DFT results

* N on O's site with added H near the interface of amorphous Al2O3 on amorphous InGaZn4O7, 6.4 Å into the amorphous InGaZn4O7 from interface 1: HISS (remark: one site in one model; a metastable level in HSE06; includes a wider rearrangement of the stack; the same calculation in HSE06 missed its lab check) (+1/0) charge transition level above the a-InGaZn<sub>4</sub>O<sub>7</sub> VBM 1.02 eV
* an O vacancy with added H near the interface of amorphous HfO2 on amorphous InGaZn4O7, 0.9 Å into the amorphous InGaZn4O7 from interface 2: r2SCAN (remark: one site in one model; one charge is only metastable; the glass itself may hold the carrier; the passivant doesn't stay bonded at the defect; a nearby site is lower; a lower state of another sort isn't counted; includes a wider rearrangement of the stack; its depth differs with its charge; the same calculation in HSE06 missed its lab check) (+3/+2) charge transition level above the a-InGaZn<sub>4</sub>O<sub>7</sub> VBM -0.60 eV